An added O atom (bonded to 2 Ga at 1.91 to 1.92 Å, 1 In at 2.10 Å and 1 Zn at 2.11 Å; 4.4 Å into the amorphous InGaZnO4 from the interface) at interstitial O (charge -2; 4.4 Å into the amorphous InGaZnO4 from the interface) in a stack of amorphous SiO₂ on an amorphous InGaZnO₄ substrate was studied in PBEsol ΔSCF on HSE06 geometries (remark: atoms' shifts narrowly missed their lab check; one small model of the interface; atoms move off their sites), where its final-state contribution to the O 1s core-level shift relative to the mean line inside defect-free amorphous InGaZnO₄ equals 0.21 eV.
An O atom (bonded to 3 Hf at 2.00 to 2.10 Å; 2.3 Å from the defect's centre; 3.2 Å into the amorphous HfO2 from the interface) at an O vacancy (charge +2; 5.5 Å into the amorphous HfO2 from the interface) in a stack of amorphous HfO2 on amorphous In3GaZn2O8 was studied in PBEsol ΔSCF on HSE06 geometries (remark: atoms' shifts narrowly missed their lab check; one small model of the interface; includes a wider rearrangement of the stack; atoms move off their sites), where its O 1s chemical shift due to final-state effects, relative to the same atom in the defect-free system equals 0.02 eV.
A surface O atom (bonded to 2 H and Zn; donating 2 H bonds to O; 0.6 Å above the adsorbate-free surface's top heavy atom) beside reacted iPrOH (split into C3H7O (on Zn) and H (on O)) on hydroxylated wurtzite ZnO(0001) surface with 5.6 OH per nm² in bridge sites (adsorbate coverage of 0.92 per nm²) was studied in r²SCAN ΔSCF on r²SCAN+rVV10 geometries (remark: the slab has an unscreened polarization field; other products may be lower), where its relaxation contribution to the O 1s chemical shift with respect to the substrate peak equals 1.62 eV.